DFT results

Sb4Se4TeS in P2/m (-1.5% biaxial strain in the (001) plane) was studied in HISS, where its calculated band gap equals 0.55 eV.

Ta$_2$NbV$_3$Mn$_6$ in Cmmm, No. 65 was studied in MACE-MPA-0 (machine-learned potential), where its volume equals 13.2 Å³/atom.

Within HSE06, BaSr$_2$ZrAl$_2$O$_9$ in P$\bar{3}$m1, No. 164 is found to have a density of states within about 0.4 eV of the Fermi level of 0.454 states/eV per atom, a highest zone-centre vibration of the computed cell of 783.8 cm⁻¹ and an energy of mixing from Sr3ZrAl2O9 and Ba3ZrAl2O9 in the P-3m1 structure of 8.179 meV/atom.

La$_2$Pt in I4/mcm, No. 140 was studied in MS0, where its density of states within about 0.2 eV of the Fermi level equals 0.993 states/eV per atom.